First-principles data

Q: What does r2SCAN with HSE06 band edges give for C49-TiSi2 in contact with ZnTe(110) (remark: this method failed a lab check: a barrier's change between two contacts on one III–V crystal; this method failed a lab check: a barrier's change between two nitrides or other such compounds on Si or Ge)?
A: The electron barrier is 1.17 eV and the hole barrier is 0.789 eV.

Q: What does r2SCAN+rVV10 with HSE06 band edges give for R-3c InF3(0001) covered by Pm-3m NdZn(111) (remark: this method failed a lab check: a barrier's change between two metals on one substrate; 4f levels left out)?
A: The electron barrier is 0.0805 eV and the hole barrier is 6.36 eV.

Q: What does r2SCAN+rVV10 with HSE06 band edges give for R-3 Ba2BiSbO6(10-14) covered by P42/mnm RuO2(100) (remark: this method failed a lab check: a barrier's change between two metals on one substrate)?
A: The electron barrier is 1.61 eV and the hole barrier is 1.10 eV.

Task: estimate the r2SCAN+rVV10 with HSE06 band edges result for Fd-3m Ge(110) covered by Im-3m W(110) (remark: this method failed a lab check: a barrier's change between two metals on one substrate).
Answer: electron barrier 0.479 eV and hole barrier 0.192 eV
Measurements on W on Ge find a Schottky barrier for electrons of 0.48 eV (300 K, n-type, highest reported value).

Task: estimate the r2SCAN with HSE06 band edges result for Au in contact with BAs(001) (remark: this method failed a lab check: a barrier's change between two contacts on one III–V crystal; this method failed a lab check: a barrier's change between two nitrides or other such compounds on Si or Ge).
Answer: electron barrier 1.21 eV and hole barrier 0.549 eV

Q: What does r2SCAN+rVV10 with HSE06 band edges give for P213 RhSi(100) on P21/c ZrO2(11-1) (remark: this method failed a lab check: a barrier's change between two metals on one substrate)?
A: The electron barrier is 1.29 eV and the hole barrier is 3.91 eV.

Task: estimate the r2SCAN with hybrid band edges result for a film of a-Si0.7Mg0.3O1.7 on GaN (remark: a learned potential made the glass; this method failed a lab check: barrier for electrons).
Answer: electron barrier 3.73 eV

Q: What does r2SCAN+rVV10 with HSE06 band edges give for P3221 SiO2(10-10) covered by P-31m Ta2N(10-10) (remark: this method failed a lab check: a barrier's change between two metals on one substrate)?
A: The electron barrier is 3.24 eV and the hole barrier is 4.63 eV.

Task: estimate the r2SCAN+rVV10 with HSE06 band edges result for Rh(111) on YAlO3(001) (orthorhombic perovskite structure).
Answer: electron barrier 3.83 eV

Q: What does r2SCAN+rVV10 with HSE06 band edges give for P42/mnm SnO2(100) covered by Fm-3m Ir(110) (remark: this method failed a lab check: a barrier's change between two metals on one substrate)?
A: The electron barrier is 0.356 eV and the hole barrier is 2.50 eV.

Task: estimate the r2SCAN+rVV10 with HSE06 band edges result for Pt(001) on La2SiO5(−101) (X1 oxyorthosilicate structure).
Answer: electron barrier 3.63 eV

Q: What does r2SCAN+rVV10 with HSE06 band edges give for P63mc AlN(10-10) covered by R-3m Pt3Te4(0001) (remark: this method failed a lab check: a barrier's change between two metals on one substrate)?
A: The electron barrier is 3.62 eV and the hole barrier is 2.03 eV.

Task: estimate the r2SCAN+rVV10 with HSE06 band edges result for Fm-3m NaBr(110) covered by P63/m Ti3Se4(10-10) (remark: this method failed a lab check: a barrier's change between two metals on one substrate).
Answer: electron barrier 0.779 eV and hole barrier 4.56 eV

Task: estimate the r2SCAN+rVV10 with HSE06 band edges result for Pbam Y4C5(110) on F-43m BeSe(110) (remark: this method failed a lab check: a barrier's change between two metals on one substrate).
Answer: electron barrier 1.27 eV and hole barrier 2.06 eV

Q: What does r2SCAN+rVV10 with HSE06 band edges give for Pm-3m BaMoO3(100) on P-62m CaP(10-10) (remark: this method failed a lab check: a barrier's change between two metals on one substrate)?
A: The electron barrier is 0.709 eV and the hole barrier is 0.318 eV.

Task: estimate the r2SCAN+rVV10 with HSE06 band edges result for Ir(001) on scheelite-type CaWO4(112).
Answer: electron barrier 1.96 eV